At the GGA-PBEsol level, a neutral missing Al atom in monoclinic TlAlF4 (thallium tetrafluoroaluminate) (space group C2/c) (simulation box of 24 atoms) shows a calculated maximum gap around the Fermi energy of 3.473 eV and a calculated energy gap between occupied and unoccupied states of 0.000 eV.

At the GGA-PBEsol level, a neutral Pt-on-S antisite defect in a sheet of PtS2 (platinum(IV) sulfide) (simulation box of 36 atoms) (remark: doubtful) shows an IP of 6.1 eV.

At the HISS+SOC level, InGa3Al2As6 (space group C2) shows a calculated smallest direct gap of 1.861 eV.

According to GGA-PBEsol, the orthorhombic ordered PbSe0.4Te0.6(100) surface (space group Immm) (thickness t = 4.4 Å) (remark: doubtful: the cells may differ in a second way, such as a distortion that only some of them made, so their differences needn't come from the stated change) has a calculated band gap Eg of 0.9 eV.